Simulation summary

Compound  Space group  System  Method  Surface energy [J/m²]
monoclinic strontium metaniobate  -  (011) slab  r2SCAN  0.97
NiSb2O4  P42/mbc  (110) surface  r2SCAN+U+rVV10  0.53